Simulation summary

We ran RPBE//rev-vdW-DF2 on the reaction Ru(PhEt)(chd)* → Ru(cyclo[C(CH2CH2)CHCHCHCHCH])(chd)* + H* on Ru(10-15) precovered with 5.9 CO per nm² (1.69 nm² cell, PhEt: ethylbenzene, chd: 1,3-cyclohexadiene) and found that its energy of the activated complex relative to the reactant in the gas phase is 1.63 eV and its difference in gas-referenced transition-state energy between the covered and clean surfaces (covered − clean) is 3.42 eV.

When decomposition of adsorbed Zn(C2H5)2 to adsorbed Zn(C2H5) and adsorbed C2H5 on Ir(111) with 6.8 preadsorbed Cl atoms per nm² (surface cell area 1.03 nm²) is calculated with r2SCAN+rVV10//rev-vdW-DF2 (remark: the same calculation in rev-vdW-DF2 missed its lab check on clean surfaces' barriers; the saddle is mainly another motion than the bond's breaking; the top lies below the separated reactants or products), the energy of the activated complex relative to the reactant in the gas phase is -1.54 eV and the difference in gas-referenced transition-state energy between the covered and clean surfaces (covered − clean) is 0.87 eV.

When the reaction Rh(EtCp)(cod)* → Rh(EtCp)* + cod* on Rh(111) precovered with 10.2 H per nm² (1.57 nm² cell, cod: 1,5-cyclooctadiene) is calculated with optB88-vdW//rev-vdW-DF2 (remark: the same calculation in rev-vdW-DF2 missed its lab check on clean surfaces' barriers; any barrier to entering the layer is left out; DFT didn't follow the whole path), the energy of the activated complex relative to the reactant in the gas phase is -0.07 eV.

We ran RPBE//rev-vdW-DF2 on the reaction MoCp(CO)2(NO)* → MoCp(CO)2* + NO* on Mo(110) precovered with 11.4 O per nm² (1.75 nm² cell) (remark: the layer has a lower arrangement that the search missed; the layer rearranges into a higher form than its reference, and a lower one may exist) and found that its energy of the activated complex relative to the reactant in the gas phase is 0.66 eV and its difference in gas-referenced transition-state energy between the covered and clean surfaces (covered − clean) is 3.62 eV.